First-principles data

La5SbBi4 (I4/m), +1% [001] uniaxial strain; DFT (r2SCAN); density of states within about 0.2 eV of the Fermi level: 0.073 states/eV per atom; energy relative to the unstrained cell: 1.313 meV/atom; uniaxial stress, positive in tension: 1.125 GPa
Re2O2BrCl3 (C2); rev-vdW-DF2; density of states within about 0.2 eV of the Fermi level: 0.627 states/eV per atom
BaLaFeTaO6 (I-4), -1.6% uniaxial strain along [100]; PBEsol+SOC; density of states within about 0.2 eV of the Fermi level: 0.396 states/eV per atom; largest spin moment on one atom: 3.560 μB; largest orbital moment on one atom, in size: 0.122 μB
Ca2N2Cl (C2/c); BLYP; density of states within about 0.2 eV of the Fermi level: 0.367 states/eV per atom
ZrNiGe (P4/nmm); DFT (PBEsol); density of states within about 0.2 eV of the Fermi level: 0.517 states/eV per atom
Cr2Fe5Ni (I4/mmm); r²SCAN+rVV10 (remark: doubtful); density of states within about 0.2 eV of the Fermi level: 0.537 states/eV per atom; spin polarisation near the Fermi level: -86.37 %; largest spin moment on one atom: 3.067 μB
Au4Mg3 (Immm), with the lattice vectors of Au4Ag3; HSEsol; density of states within about 0.2 eV of the Fermi level: 0.231 states/eV per atom
Co4PtPd2Ni3 (P4mm); v2-sregTM; density of states within about 0.2 eV of the Fermi level: 0.987 states/eV per atom; spin polarisation near the Fermi level: -63.75 %; largest spin moment on one atom: 1.900 μB
Pd2In3 (P-3m1), +2.4% biaxial strain in (0001), no Poisson relaxation; DFT-LDA; density of states within about 0.2 eV of the Fermi level: 0.330 states/eV per atom
TaSSe, sheet; DFT (r2SCAN); density of states within about 0.2 eV of the Fermi level: 0.795 states/eV per atom; mean in-plane Young's modulus of the sheet: 104.4 N/m
MnCr2SnSe6 (R3); TM; density of states within about 0.2 eV of the Fermi level: 0.262 states/eV per atom; spin polarisation near the Fermi level: 39.75 %; largest spin moment on one atom: 4.195 μB
HfTi3MoC5 (R3m); DFT (r2SCAN); density of states within about 0.2 eV of the Fermi level: 0.236 states/eV per atom
SrMgAg2In2 (P-3m1), +1% biaxial strain in (0001), no Poisson relaxation; DFT (PBEsol); density of states within about 0.2 eV of the Fermi level: 0.434 states/eV per atom; mean in-plane stress, positive in tension: 1.477 GPa
Zr3AlN (Cmcm), -0.8% equibiaxial strain in (010); r²SCAN+D3(BJ)-ATM; density of states within about 0.2 eV of the Fermi level: 0.538 states/eV per atom
HfCo3B2 (P6/mmm); WC; density of states within about 0.2 eV of the Fermi level: 0.494 states/eV per atom
tetragonal TiRh, applied [100]–[001] shear of +3%; hybrid DFT (HSE06); density of states within about 0.2 eV of the Fermi level: 0.748 states/eV per atom
MnV2B4 (Immm), on the lattice of MnFe2B4; hybrid DFT (HSE06); density of states within about 0.2 eV of the Fermi level: 0.232 states/eV per atom; spin polarisation near the Fermi level: -2.21 %; largest spin moment on one atom: 2.648 μB
Mo2CoAg (Pmm2); optB88-vdW; density of states within about 0.2 eV of the Fermi level: 0.896 states/eV per atom; mean Fermi velocity: 3.119 10⁵ m/s
As2O2Te (I4/mmm); HSE12; density of states within about 0.2 eV of the Fermi level: 0.100 states/eV per atom
NiMo (Pm-3m); DFT (r2SCAN); density of states within about 0.2 eV of the Fermi level: 1.471 states/eV per atom; mean Fermi velocity: 3.397 10⁵ m/s
Ag2Cd2InGa (Pm), +1.2% biaxial strain in the (001) plane; SCAN+rVV10; density of states within about 0.2 eV of the Fermi level: 0.304 states/eV per atom
Nb2MnIr2NiAl2 (P-4m2); BLYP; density of states within about 0.2 eV of the Fermi level: 0.573 states/eV per atom
GdIn4 (P21/m); DFT (r2SCAN); density of states within about 0.2 eV of the Fermi level: 0.383 states/eV per atom; spin polarisation near the Fermi level: -9.98 %; largest spin moment on one atom: 6.897 μB
Sn2SiGe5C2 (Cm), +1% equibiaxial strain in (001); DFT (PBEsol); density of states within about 0.2 eV of the Fermi level: 0.079 states/eV per atom; energy relative to the unstrained cell: 1.546 meV/atom; mean in-plane stress, positive in tension: 1.444 GPa
ScTi2As (Cmcm); r²SCAN+SOC; density of states within about 0.2 eV of the Fermi level: 0.611 states/eV per atom; largest spin moment on one atom: 0.510 μB; largest orbital moment on one atom, in size: 0.007 μB
NbPd2 (Immm); WC; density of states within about 0.2 eV of the Fermi level: 0.610 states/eV per atom; mean Fermi velocity: 5.582 10⁵ m/s
TiMoMn4 (F-43m), +0.8% biaxial strain in the (001) plane; DFT (r2SCAN) (remark: doubtful: the average over energy may be far from the value at the Fermi level itself, and can even change the other way); density of states within about 0.2 eV of the Fermi level: 1.457 states/eV per atom
Pb2ZrTaO6 (Fm-3m); AM05; density of states within about 0.2 eV of the Fermi level: 0.415 states/eV per atom
MoTaS4 (P-6m2), -1.5% [0001] uniaxial strain; GW (G0W0@PBEsol); density of states within about 0.2 eV of the Fermi level: 0.358 states/eV per atom
Fe7Ni3 (C2/m), +1% uniaxial strain along [001]; BEEF-vdW; density of states within about 0.2 eV of the Fermi level: 0.991 states/eV per atom; spin polarisation near the Fermi level: -40.01 %; largest spin moment on one atom: 2.476 μB
CaRhFeAsP (Imm2), applied [010]–[001] shear of +1.5%; hybrid DFT (HSE06); density of states within about 0.2 eV of the Fermi level: 0.286 states/eV per atom
BaCuGa2 (Cmcm); hybrid DFT (HSE06); density of states within about 0.2 eV of the Fermi level: 0.350 states/eV per atom